First-principles data

| crystal | symmetry | case | method | remark | result | expt. |
|---|---|---|---|---|---|---|
| AuSrSe$_{2}$ | C2/m | - | r2SCAN-L | doubtful: the cells may differ in a second way, such as a distortion that only some of them made, so their differences needn't come from the stated change | DOS near E$_{F}$ (about ±0.2 eV) 1.025 states/eV per atom; Fermi velocity averaged over the Fermi surface 2.167 10⁵ m/s | - |
| NbTaC$_{2}$ | P-3m1 | - | DFT-LDA | doubtful | DOS near E$_{F}$ (about ±0.2 eV) 0.488 states/eV per atom | - |
| Ni$_{5}$Fe | Cmmm | +3% [001] uniaxial strain | r2SCAN meta-GGA | - | DOS near E$_{F}$ (about ±0.2 eV) 0.704 states/eV per atom; spin polarization P close to the Fermi level -59.57 %; largest single-site spin moment (m$_{max}$) 3.100 μB | - |
| SiTe$_{2}$ | I4/mcm | - | HSE06 hybrid DFT | - | DOS near E$_{F}$ (about ±0.2 eV) 0.189 states/eV per atom | - |
| V3CrC4 | P4/mmm | - | HSE06 hybrid DFT | - | DOS near E$_{F}$ (about ±0.2 eV) 0.447 states/eV per atom; shear modulus (VRH average) 239.2 GPa; Young's modulus (Voigt–Reuss–Hill average) 585.1 GPa; second-order elastic constant C$_{11}$ 679.5 GPa; second-order elastic constant C$_{12}$ 210.0 GPa; second-order elastic constant C$_{13}$ 163.8 GPa | - |
| Ni$_{2}$PtCo$_{2}$Cu$_{3}$ | Fmmm | - | r2SCAN meta-GGA | - | DOS near E$_{F}$ (about ±0.2 eV) 0.575 states/eV per atom; spin polarization P close to the Fermi level -54.88 %; shear modulus (VRH average) 76.28 GPa; Young's modulus (Voigt–Reuss–Hill average) 202.2 GPa; largest single-site spin moment (m$_{max}$) 2.078 μB; Poisson's ratio (Hill) 0.325 | - |
| L12 Pt$_{3}$V | - | - | WC | - | DOS near E$_{F}$ (about ±0.2 eV) 1.069 states/eV per atom; spin polarization P close to the Fermi level 74.01 %; largest single-site spin moment (m$_{max}$) 1.351 μB | Pt3V (phase not stated): ordered moment = 1 μB (for V, 1.7 K, atomically ordered) |
| SbAl2NAs2 | Imm2 | on the lattice of SbGa2NAs2 | r2SCAN meta-GGA | - | DOS near E$_{F}$ (about ±0.2 eV) 0.294 states/eV per atom | - |
| Ir$_{6}$MnMo | P-6m2 | - | r2SCAN meta-GGA | not the ground state | DOS near E$_{F}$ (about ±0.2 eV) 0.717 states/eV per atom; spin polarization P close to the Fermi level 45.30 %; largest single-site spin moment (m$_{max}$) 3.530 μB | - |
| Li$_{3}$Ge | Fm-3m | - | r2SCAN meta-GGA | - | DOS near E$_{F}$ (about ±0.2 eV) 0.324 states/eV per atom; Fermi velocity averaged over the Fermi surface 7.757 10⁵ m/s | - |
| In$_{2}$Mn$_{2}$LaB | P4/mmm | - | LAK | - | DOS near E$_{F}$ (about ±0.2 eV) 0.587 states/eV per atom; spin polarization P close to the Fermi level -9.11 %; largest single-site spin moment (m$_{max}$) 3.479 μB | - |
| FeSi-type AlPd | - | - | GGA-PBEsol | - | DOS near E$_{F}$ (about ±0.2 eV) 0.266 states/eV per atom; shear modulus (VRH average) 71.64 GPa; Young's modulus (Voigt–Reuss–Hill average) 187.9 GPa; second-order elastic constant C$_{11}$ 269.5 GPa; second-order elastic constant C$_{12}$ 115.0 GPa; second-order elastic constant C$_{44}$ 68.13 GPa | - |
| La$_{2}$AsBi | P4/mmm | - | HSE06 hybrid DFT | - | DOS near E$_{F}$ (about ±0.2 eV) 0.055 states/eV per atom | - |
| Ga$_{2}$Ni$_{3}$IrCo$_{2}$ | P-4m2 | (001) plane strained biaxially by +0.75% | GGA-PBEsol | - | DOS near E$_{F}$ (about ±0.2 eV) 0.868 states/eV per atom; spin polarization P close to the Fermi level -45.94 %; largest single-site spin moment (m$_{max}$) 1.478 μB; strain energy per atom 0.905 meV atom⁻¹; average in-plane stress (σ$_{xx}$ + σ$_{yy}$)/2 (tensile > 0) 1.398 GPa | - |
| In$_{3}$Ir$_{4}$Fe | P4/mmm | - | r2SCAN+rVV10 | - | DOS near E$_{F}$ (about ±0.2 eV) 0.351 states/eV per atom; spin polarization P close to the Fermi level -26.50 %; largest single-site spin moment (m$_{max}$) 3.501 μB | - |
| InTi$_{2}$Hf$_{2}$ | Pmmm | (001) plane strained biaxially by +1% | HLE17 | - | DOS near E$_{F}$ (about ±0.2 eV) 1.291 states/eV per atom | - |